Relaxed structures from a DFT study of Ir on Co's site at the basal ⟨a⟩ edge dislocation in Co (P63/mmc)

They can include metastable forms and reference structures, such as a clean host or a free molecule. Learned potentials proposed many of the starting structures, and made any amorphous part.

The defect in the dipole's cell (Co743Ir, net moment 1233.8 μB), relaxed in RPBE with the first 502 atoms held:
744
Lattice="39.1538 0 0 0.0682 24.4975 2.1788 0 0 8.7151" pbc="T T T"
Co 9.427 5.296 0.511
Co 12.111 5.293 0.528
Co 6.728 5.303 0.561
Co 14.832 5.261 0.603
Co 19.924 0.987 0.742
Co 17.309 1.12 0.718
Co 14.694 1.227 0.691
Co 6.795 1.272 0.68
Co 9.428 1.291 0.673
Co 12.07 1.279 0.676
Co 25.227 4.828 0.71
Co 22.678 4.904 0.705
Co 20.113 5.01 0.694
Co 17.511 5.135 0.667
Co 25.126 0.775 0.777
Co 22.529 0.862 0.76
Co 5.88 9.446 0.857
Co 10.704 9.447 0.927
Co 8.297 9.457 0.914
Co 13.114 9.45 0.887
Co 8.098 3.301 1.234
Co 10.758 3.294 1.22
Co 16.056 3.208 1.316
Co 13.414 3.287 1.257
Co 24.245 15.09 1.342
Co 23.881 2.838 1.432
Co 21.295 2.939 1.408
Co 18.688 3.068 1.37
Co 24.046 6.899 1.417
Co 21.556 6.989 1.432
Co 24.162 10.996 1.392
Co 21.711 11.099 1.433
Co 21.816 15.221 1.413
Co 19.091 7.109 1.463
Co 16.668 7.256 1.538
Co 19.27 11.233 1.478
Co 16.831 11.371 1.524
Co 19.377 15.364 1.459
Co 2.073 15.455 1.482
Co 4.541 15.55 1.504
Co 16.923 15.485 1.489
Co 7.018 15.61 1.521
Co 9.498 15.634 1.53
Co 11.977 15.621 1.527
Co 14.454 15.571 1.511
Co 7.053 11.51 1.598
Co 9.497 11.519 1.625
Co 11.937 11.513 1.614
Co 14.385 11.471 1.573
Co 7.105 7.394 1.748
Co 14.284 7.38 1.679
Co 9.499 7.357 1.81
Co 11.901 7.366 1.789
Co 29.078 17.145 2.542
Co 26.68 17.123 2.584
Co 31.478 17.118 2.581
Co 8.084 5.301 2.708
Co 10.768 5.293 2.689
Co 13.466 5.29 2.739
Co 26.629 12.991 2.748
Co 24.3 17.139 2.715
Co 33.857 17.119 2.71
Co 16.184 5.202 2.819
Co 24.104 8.946 2.848
Co 24.179 13.047 2.793
Co 21.736 13.16 2.842
Co 21.909 17.282 2.842
Co 36.248 17.255 2.838
Co 23.828 0.813 2.948
Co 21.228 0.921 2.93
Co 18.617 1.054 2.909
Co 5.487 1.244 2.867
Co 16.001 1.18 2.883
Co 8.109 1.286 2.854
Co 10.75 1.288 2.852
Co 13.384 1.26 2.861
Co 23.953 4.862 2.887
Co 21.398 4.954 2.88
Co 18.818 5.07 2.862
Co 21.639 9.041 2.872
Co 19.189 9.169 2.905
Co 19.297 13.301 2.887
Co 16.854 13.429 2.932
Co 19.474 17.422 2.902
Co 38.682 17.392 2.898
Co 2 17.507 2.923
Co 17 17.535 2.927
Co 4.494 17.596 2.936
Co 14.507 17.618 2.94
Co 6.996 17.656 2.944
Co 9.501 17.681 2.947
Co 12.005 17.668 2.946
Co 1.774 21.559 2.94
Co 17.234 21.588 2.938
Co 4.356 21.657 2.92
Co 6.929 21.723 2.91
Co 12.077 21.736 2.91
Co 14.652 21.68 2.919
Co 9.502 21.751 2.907
Co 26.424 0.747 2.964
Co 16.754 9.315 2.956
Co 14.325 9.43 3.032
Co 4.591 13.5 2.958
Co 14.402 13.522 2.971
Co 7.047 13.562 2.987
Co 9.499 13.581 2.998
Co 11.949 13.57 2.994
Co 22.46 21.324 3.022
Co 35.703 21.3 3.024
Co 38.328 21.434 2.974
Co 19.834 21.465 2.972
Co 9.501 9.449 3.107
Co 7.091 9.462 3.068
Co 11.908 9.45 3.091
Co 25.101 21.222 3.082
Co 27.752 21.205 3.129
Co 30.413 21.201 3.13
Co 33.064 21.208 3.083
Co 6.774 3.299 3.437
Co 9.428 3.297 3.399
Co 12.088 3.293 3.412
Co 27.871 15.05 3.433
Co 17.375 3.14 3.523
Co 14.736 3.26 3.465
Co 25.459 15.054 3.483
Co 25.169 2.801 3.617
Co 22.59 2.884 3.6
Co 19.995 3.001 3.57
Co 22.799 6.94 3.602
Co 20.319 7.046 3.622
Co 22.936 11.042 3.591
Co 25.389 10.961 3.555
Co 20.49 11.164 3.634
Co 23.031 15.149 3.56
Co 20.598 15.294 3.617
Co 3.142 19.59 3.646
Co 15.861 19.616 3.647
Co 5.689 19.667 3.643
Co 8.231 19.712 3.642
Co 10.772 19.718 3.642
Co 13.314 19.685 3.644
Co 21.213 23.411 3.63
Co 18.601 23.545 3.607
Co 3.012 23.633 3.595
Co 5.606 23.722 3.579
Co 13.402 23.739 3.573
Co 15.998 23.662 3.589
Co 8.2 23.768 3.565
Co 10.802 23.773 3.561
Co 17.873 7.18 3.671
Co 18.051 11.304 3.68
Co 15.61 11.429 3.727
Co 18.152 15.428 3.654
Co 3.305 15.506 3.672
Co 15.69 15.533 3.68
Co 5.779 15.585 3.692
Co 8.258 15.627 3.706
Co 10.738 15.632 3.709
Co 13.216 15.601 3.699
Co 34.491 19.244 3.732
Co 23.664 19.266 3.73
Co 21.01 19.397 3.677
Co 37.147 19.369 3.677
Co 0.583 19.487 3.654
Co 18.421 19.517 3.656
Co 26.449 23.228 3.676
Co 29.087 23.209 3.681
Co 23.829 23.294 3.657
Co 15.473 7.331 3.782
Co 5.828 11.487 3.755
Co 8.277 11.519 3.794
Co 10.717 11.517 3.803
Co 13.16 11.499 3.775
Co 26.388 19.205 3.81
Co 29.078 19.205 3.846
Co 31.767 19.197 3.812
Co 13.095 7.382 3.925
Co 8.299 7.373 3.97
Co 10.701 7.354 3.988
Co 27.876 17.14 4.731
Co 30.28 17.137 4.73
Co 25.489 17.111 4.819
Co 32.668 17.101 4.815
Co 6.728 5.302 4.919
Co 9.427 5.296 4.868
Co 12.111 5.294 4.886
Co 25.404 13.011 4.948
Co 14.694 1.227 5.049
Co 6.795 1.272 5.037
Co 9.428 1.291 5.031
Co 12.07 1.279 5.034
Co 17.511 5.135 5.024
Co 14.831 5.261 4.96
Co 25.342 8.911 5.017
Co 22.87 8.989 5.038
Co 22.956 13.097 4.997
Co 20.517 13.23 5.044
Co 23.109 17.205 4.966
Co 35.048 17.182 4.961
Co 25.126 0.775 5.135
Co 22.529 0.862 5.118
Co 19.924 0.987 5.099
Co 17.309 1.12 5.075
Co 25.227 4.828 5.067
Co 22.678 4.904 5.063
Co 20.113 5.01 5.052
Co 20.412 9.102 5.065
Co 17.97 9.241 5.106
Co 18.077 13.368 5.088
Co 15.628 13.481 5.131
Co 37.459 17.326 5.054
Co 20.697 17.355 5.057
Co 0.76 17.452 5.092
Co 18.241 17.482 5.096
Co 3.245 17.555 5.109
Co 5.744 17.63 5.119
Co 13.257 17.647 5.123
Co 15.755 17.58 5.113
Co 8.248 17.673 5.125
Co 10.753 17.679 5.126
Co 0.477 21.499 5.134
Co 18.531 21.53 5.132
Co 3.067 21.612 5.108
Co 15.941 21.639 5.106
Co 5.642 21.695 5.093
Co 8.215 21.742 5.087
Co 10.789 21.749 5.087
Co 13.364 21.713 5.092
Co 5.88 9.446 5.214
Co 15.539 9.382 5.171
Co 13.114 9.45 5.245
Co 5.819 13.536 5.153
Co 8.274 13.576 5.174
Co 10.724 13.579 5.176
Co 13.175 13.552 5.164
Co 34.384 21.243 5.232
Co 23.78 21.263 5.231
Co 21.144 21.395 5.174
Co 37.018 21.367 5.176
Co 10.704 9.447 5.285
Co 8.297 9.457 5.272
Co 26.425 21.207 5.288
Co 29.083 21.204 5.315
Co 31.741 21.198 5.289
Co 8.099 3.301 5.591
Co 10.759 3.294 5.577
Co 13.414 3.287 5.615
Co 26.667 15.046 5.632
Co 29.075 15.052 5.604
Co 18.688 3.068 5.727
Co 16.056 3.208 5.674
Co 24.162 10.996 5.749
Co 24.245 15.089 5.7
Co 6.902 23.75 5.75
Co 9.5 23.775 5.739
Co 12.103 23.761 5.744
Co 23.881 2.838 5.789
Co 21.295 2.939 5.766
Co 24.046 6.899 5.774
Co 21.556 6.989 5.789
Co 19.091 7.109 5.82
Co 21.711 11.099 5.791
Co 19.27 11.233 5.835
Co 21.816 15.221 5.771
Co 19.377 15.364 5.816
Co 2.073 15.455 5.839
Co 16.923 15.485 5.847
Co 38.447 19.429 5.842
Co 1.865 19.542 5.828
Co 19.71 19.459 5.843
Co 4.416 19.633 5.823
Co 17.138 19.57 5.829
Co 6.96 19.694 5.821
Co 9.501 19.72 5.82
Co 12.043 19.706 5.822
Co 14.587 19.655 5.824
Co 22.522 23.348 5.822
Co 25.137 23.254 5.847
Co 19.906 23.478 5.797
Co 17.298 23.608 5.777
Co 4.309 23.683 5.766
Co 14.7 23.706 5.76
Co 16.668 7.256 5.895
Co 16.831 11.371 5.882
Co 14.385 11.471 5.93
Co 4.541 15.55 5.861
Co 7.018 15.61 5.879
Co 9.498 15.634 5.888
Co 11.977 15.621 5.884
Co 14.454 15.571 5.869
Co 22.325 19.331 5.877
Co 35.831 19.305 5.878
Co 27.766 23.214 5.859
Co 14.284 7.38 6.036
Co 7.053 11.51 5.956
Co 9.497 11.519 5.982
Co 11.937 11.513 5.972
Co 25.026 19.218 5.951
Co 27.737 19.205 6.015
Co 30.42 19.202 6.016
Co 33.129 19.204 5.953
Co 7.105 7.393 6.106
Co 11.901 7.366 6.147
Co 9.498 7.357 6.167
Co 26.68 17.123 6.941
Co 29.078 17.146 6.9
Co 31.477 17.117 6.939
Co 10.768 5.293 7.047
Co 8.084 5.301 7.065
Co 13.467 5.29 7.097
Co 26.629 12.991 7.106
Co 24.3 17.137 7.073
Co 33.857 17.12 7.067
Co 5.487 1.244 7.225
Co 16.001 1.18 7.24
Co 8.109 1.286 7.211
Co 10.75 1.288 7.21
Co 13.385 1.26 7.218
Co 23.953 4.862 7.244
Co 21.398 4.954 7.237
Co 18.818 5.07 7.22
Co 16.184 5.202 7.176
Co 24.104 8.946 7.205
Co 21.639 9.041 7.229
Co 24.179 13.047 7.151
Co 21.736 13.16 7.199
Co 19.297 13.3 7.245
Co 21.909 17.282 7.2
Co 36.248 17.255 7.195
Co 26.424 0.747 7.322
Co 23.828 0.813 7.305
Co 21.228 0.921 7.288
Co 18.617 1.054 7.266
Co 19.189 9.169 7.262
Co 16.754 9.314 7.314
Co 16.854 13.429 7.289
Co 4.591 13.5 7.315
Co 14.402 13.522 7.328
Co 7.047 13.562 7.345
Co 19.474 17.422 7.259
Co 38.682 17.392 7.256
Co 2 17.507 7.28
Co 17.001 17.535 7.285
Co 4.494 17.596 7.293
Co 14.507 17.618 7.297
Co 6.996 17.656 7.302
Co 9.501 17.681 7.305
Co 12.005 17.668 7.304
Co 38.328 21.434 7.332
Co 19.834 21.465 7.33
Co 1.774 21.558 7.298
Co 17.234 21.588 7.296
Co 4.356 21.658 7.278
Co 6.929 21.723 7.268
Co 12.077 21.736 7.267
Co 14.652 21.68 7.276
Co 9.502 21.751 7.265
Co 14.325 9.43 7.389
Co 7.091 9.461 7.426
Co 11.908 9.45 7.449
Co 9.499 13.581 7.356
Co 11.949 13.57 7.351
Co 25.101 21.222 7.439
Co 33.064 21.208 7.441
Co 22.461 21.324 7.38
Co 35.703 21.3 7.382
Co 9.501 9.449 7.464
Co 27.753 21.205 7.486
Co 30.413 21.201 7.487
Co 6.773 3.299 7.794
Co 9.428 3.296 7.756
Co 12.088 3.293 7.769
Co 14.736 3.26 7.823
Co 25.459 15.055 7.841
Co 27.871 15.051 7.79
Co 19.995 3.001 7.927
Co 17.375 3.14 7.881
Co 22.936 11.042 7.948
Co 25.389 10.961 7.912
Co 23.031 15.149 7.917
Co 5.605 23.722 7.937
Co 13.402 23.739 7.93
Co 15.998 23.662 7.947
Co 8.2 23.768 7.922
Co 10.802 23.773 7.919
Co 25.169 2.801 7.975
Co 22.59 2.884 7.958
Co 22.799 6.94 7.959
Co 20.319 7.046 7.98
Co 17.873 7.18 8.028
Co 20.49 11.164 7.992
Co 18.051 11.304 8.037
Co 20.598 15.294 7.975
Co 18.152 15.428 8.011
Co 3.305 15.506 8.03
Co 15.69 15.532 8.037
Co 5.779 15.585 8.049
Co 21.01 19.397 8.035
Co 37.147 19.368 8.035
Co 0.583 19.487 8.012
Co 18.421 19.517 8.013
Co 3.142 19.59 8.003
Co 15.861 19.616 8.005
Co 5.689 19.667 8
Co 8.231 19.712 7.999
Co 10.772 19.718 8
Co 13.314 19.685 8.001
Co 26.449 23.228 8.033
Co 29.087 23.209 8.039
Co 23.829 23.294 8.014
Co 21.214 23.411 7.987
Co 18.601 23.545 7.965
Co 3.012 23.633 7.953
Co 15.473 7.33 8.139
Co 15.61 11.429 8.085
Co 5.828 11.487 8.112
Co 13.16 11.5 8.132
Co 8.258 15.627 8.063
Co 10.738 15.632 8.067
Co 13.216 15.601 8.056
Co 34.491 19.245 8.09
Co 23.664 19.265 8.088
Co 8.276 11.519 8.152
Co 10.717 11.517 8.16
Co 26.389 19.205 8.168
Co 29.079 19.205 8.204
Co 31.768 19.196 8.169
Co 8.298 7.372 8.327
Co 10.701 7.354 8.346
Co 13.095 7.382 8.282
Co 27.876 17.14 9.089
Co 30.281 17.137 9.088
Co 25.489 17.112 9.176
Co 32.668 17.101 9.172
Co 25.404 13.012 9.306
Co 23.109 17.205 9.323
Co 35.048 17.182 9.318
Co 25.342 8.911 9.374
Co 22.87 8.989 9.395
Co 20.412 9.102 9.423
Co 22.956 13.097 9.354
Co 20.517 13.23 9.401
Co 18.077 13.368 9.446
Co 37.459 17.326 9.411
Co 20.697 17.355 9.415
Co 0.76 17.452 9.449
Co 5.642 21.695 9.45
Co 8.215 21.742 9.444
Co 10.789 21.749 9.444
Co 13.364 21.713 9.449
Co 17.97 9.241 9.464
Co 15.539 9.382 9.529
Co 5.819 13.536 9.511
Co 15.628 13.481 9.489
Co 8.274 13.576 9.531
Co 10.724 13.579 9.534
Co 13.175 13.551 9.521
Co 18.241 17.482 9.453
Co 3.245 17.555 9.466
Co 5.744 17.63 9.477
Co 13.257 17.647 9.48
Co 15.755 17.58 9.471
Co 8.248 17.673 9.482
Co 10.753 17.679 9.484
Co 21.144 21.395 9.532
Co 37.018 21.367 9.533
Co 0.477 21.499 9.492
Co 18.531 21.53 9.49
Co 3.066 21.612 9.465
Co 15.941 21.639 9.463
Co 26.425 21.207 9.645
Co 31.741 21.198 9.647
Co 34.384 21.243 9.589
Co 23.78 21.263 9.588
Co 29.083 21.204 9.672
Co 26.667 15.047 9.99
Co 29.075 15.052 9.961
Co 17.298 23.608 10.134
Co 4.309 23.683 10.124
Co 6.902 23.75 10.108
Co 14.7 23.706 10.117
Co 9.5 23.776 10.097
Co 12.103 23.761 10.102
Co 22.325 19.33 10.234
Co 35.831 19.305 10.236
Co 38.447 19.429 10.2
Co 1.865 19.542 10.185
Co 19.71 19.459 10.2
Co 4.416 19.632 10.18
Co 17.138 19.57 10.187
Co 6.96 19.694 10.178
Co 9.501 19.72 10.178
Co 12.043 19.706 10.179
Co 14.587 19.655 10.181
Co 27.766 23.214 10.216
Co 22.522 23.348 10.18
Co 25.137 23.254 10.204
Co 19.906 23.478 10.154
Co 25.026 19.219 10.308
Co 33.129 19.204 10.31
Co 27.738 19.205 10.373
Co 30.42 19.201 10.373
Co 4.016 5.225 0.642
Co 38.118 0.952 0.747
Co 1.571 1.084 0.725
Co 4.182 1.201 0.7
Co 27.765 4.785 0.712
Co 30.304 4.78 0.713
Co 32.844 4.814 0.717
Co 35.397 4.854 0.739
Co 37.96 4.982 0.708
Co 1.385 5.099 0.686
Co 27.723 0.73 0.791
Co 30.325 0.724 0.793
Co 32.921 0.757 0.781
Co 35.516 0.838 0.767
Co 2.819 3.166 1.346
Co 5.454 3.277 1.288
Co 29.028 2.747 1.448
Co 26.455 2.772 1.444
Co 31.6 2.764 1.447
Co 34.171 2.813 1.442
Co 36.763 2.905 1.424
Co 0.201 3.031 1.392
Co 26.543 6.841 1.41
Co 29.042 6.818 1.409
Co 31.541 6.833 1.411
Co 39.049 7.077 1.448
Co 26.614 10.938 1.365
Co 29.063 10.919 1.357
Co 31.513 10.93 1.364
Co 33.967 10.989 1.391
Co 36.43 11.082 1.429
Co 36.335 15.196 1.408
Co 34.035 6.883 1.457
Co 36.577 6.968 1.465
Co 2.335 7.209 1.496
Co 38.876 11.2 1.465
Co 2.161 11.334 1.507
Co 38.775 15.333 1.452
Co 4.73 7.352 1.606
Co 4.603 11.449 1.552
Co 29.07 12.982 2.728
Co 31.511 12.985 2.746
Co 2.691 5.162 2.847
Co 5.367 5.279 2.782
Co 26.578 8.887 2.83
Co 29.055 8.866 2.823
Co 31.534 8.881 2.831
Co 33.962 13.035 2.793
Co 36.408 13.139 2.839
Co 36.815 0.891 2.938
Co 0.267 1.018 2.915
Co 2.876 1.146 2.892
Co 26.496 4.802 2.889
Co 29.035 4.778 2.891
Co 31.574 4.793 2.893
Co 34.118 4.843 2.9
Co 36.678 4.928 2.896
Co 0.09 5.04 2.877
Co 34.013 8.936 2.855
Co 36.492 9.023 2.875
Co 38.951 9.136 2.893
Co 2.238 9.271 2.932
Co 38.849 13.269 2.879
Co 2.139 13.397 2.918
Co 29.024 0.723 2.973
Co 31.623 0.736 2.966
Co 34.218 0.791 2.954
Co 4.668 9.404 2.996
Co 30.277 15.048 3.431
Co 4.135 3.23 3.497
Co 27.84 10.924 3.537
Co 30.288 10.921 3.537
Co 32.69 15.044 3.48
Co 30.315 2.75 3.627
Co 27.742 2.755 3.625
Co 32.887 2.784 3.622
Co 35.465 2.86 3.608
Co 38.055 2.966 3.587
Co 1.506 3.097 3.55
Co 27.792 6.824 3.587
Co 30.292 6.821 3.587
Co 25.293 6.865 3.591
Co 32.791 6.855 3.594
Co 35.309 6.923 3.604
Co 37.814 7.02 3.614
Co 1.119 7.14 3.644
Co 32.741 10.954 3.553
Co 35.2 11.026 3.585
Co 37.653 11.139 3.624
Co 35.12 15.128 3.555
Co 37.554 15.266 3.611
Co 0.845 15.397 3.647
Co 36.956 23.381 3.635
Co 0.412 23.51 3.613
Co 3.538 7.281 3.719
Co 0.942 11.267 3.664
Co 3.381 11.396 3.708
Co 31.724 23.216 3.678
Co 34.343 23.273 3.661
Co 5.919 7.396 3.86
Co 27.85 12.983 4.912
Co 30.289 12.981 4.911
Co 32.734 13.004 4.946
Co 1.386 5.099 5.043
Co 4.016 5.225 4.999
Co 27.816 8.873 5.003
Co 30.292 8.87 5.004
Co 32.77 8.906 5.015
Co 35.254 8.974 5.035
Co 35.186 13.08 4.994
Co 37.63 13.204 5.037
Co 27.723 0.73 5.149
Co 30.324 0.724 5.149
Co 32.919 0.756 5.138
Co 35.516 0.835 5.123
Co 38.119 0.952 5.105
Co 1.572 1.084 5.082
Co 4.182 1.201 5.058
Co 27.765 4.784 5.069
Co 30.303 4.779 5.07
Co 32.841 4.812 5.069
Co 35.396 4.882 5.068
Co 37.963 4.979 5.06
Co 37.727 9.079 5.056
Co 1.02 9.203 5.089
Co 3.454 9.341 5.139
Co 0.917 13.334 5.077
Co 3.364 13.453 5.117
Co 5.454 3.277 5.646
Co 31.482 15.041 5.63
Co 0.201 3.029 5.75
Co 2.819 3.165 5.704
Co 34.032 6.883 5.743
Co 26.614 10.938 5.722
Co 29.063 10.92 5.714
Co 31.514 10.934 5.721
Co 33.971 10.989 5.742
Co 33.904 15.073 5.695
Co 29.028 2.746 5.806
Co 26.455 2.772 5.801
Co 31.601 2.76 5.805
Co 34.175 2.811 5.79
Co 36.758 2.905 5.774
Co 26.542 6.84 5.767
Co 29.041 6.818 5.765
Co 31.538 6.833 5.766
Co 36.583 6.97 5.752
Co 39.051 7.077 5.804
Co 36.427 11.082 5.78
Co 38.875 11.203 5.823
Co 36.335 15.196 5.765
Co 38.774 15.333 5.81
Co 33.035 23.238 5.85
Co 35.649 23.321 5.827
Co 38.262 23.445 5.802
Co 1.714 23.573 5.783
Co 2.336 7.209 5.852
Co 2.161 11.334 5.864
Co 4.603 11.449 5.91
Co 30.408 23.208 5.859
Co 4.73 7.352 5.963
Co 5.366 5.28 7.14
Co 29.069 12.982 7.086
Co 31.51 12.987 7.103
Co 33.961 13.034 7.148
Co 2.877 1.146 7.249
Co 26.495 4.801 7.247
Co 29.032 4.777 7.248
Co 31.568 4.789 7.249
Co 34.096 4.811 7.238
Co 36.699 4.902 7.236
Co 0.095 5.037 7.233
Co 2.692 5.162 7.205
Co 26.578 8.887 7.188
Co 29.052 8.866 7.181
Co 31.527 8.884 7.187
Co 33.996 8.963 7.194
Co 36.505 9.05 7.217
Co 36.409 13.137 7.194
Co 38.85 13.27 7.236
Co 29.023 0.722 7.33
Co 31.622 0.733 7.323
Co 34.217 0.792 7.309
Co 36.817 0.892 7.292
Co 0.268 1.016 7.272
Co 38.956 9.14 7.251
Co 2.24 9.271 7.29
Co 2.139 13.397 7.276
Co 4.668 9.404 7.354
Co 30.277 15.048 7.789
Co 32.69 15.044 7.838
Co 38.059 2.962 7.947
Co 1.508 3.096 7.908
Co 4.135 3.23 7.855
Co 27.789 6.824 7.945
Co 30.283 6.82 7.945
Co 25.292 6.865 7.949
Co 32.757 6.853 7.947
Co 27.839 10.925 7.895
Co 30.286 10.923 7.894
Co 32.738 10.958 7.912
Co 35.199 11.028 7.944
Co 35.12 15.127 7.912
Co 30.313 2.748 7.985
Co 27.741 2.754 7.983
Co 32.883 2.779 7.983
Co 35.466 2.856 7.968
Ir 35.307 6.918 7.96
Co 37.849 7.019 7.97
Co 1.129 7.14 8.002
Co 37.655 11.141 7.984
Co 0.943 11.268 8.022
Co 37.553 15.265 7.969
Co 0.845 15.397 8.005
Co 31.724 23.216 8.035
Co 34.342 23.273 8.018
Co 36.956 23.381 7.993
Co 0.412 23.509 7.971
Co 3.542 7.281 8.078
Co 3.382 11.397 8.066
Co 5.92 7.397 8.218
Co 27.85 12.984 9.27
Co 30.29 12.981 9.269
Co 32.735 13.004 9.304
Co 27.816 8.872 9.361
Co 30.293 8.869 9.361
Co 32.772 8.903 9.377
Co 35.254 9.005 9.418
Co 37.726 9.076 9.419
Co 1.02 9.202 9.447
Co 35.186 13.079 9.352
Co 37.629 13.203 9.396
Co 0.916 13.334 9.435
Co 3.454 9.341 9.497
Co 3.364 13.453 9.475
Co 31.482 15.041 9.987
Co 33.904 15.073 10.053
Co 1.714 23.573 10.14
Co 30.407 23.207 10.217
Co 33.035 23.238 10.208
Co 35.649 23.323 10.185
Co 38.262 23.445 10.16
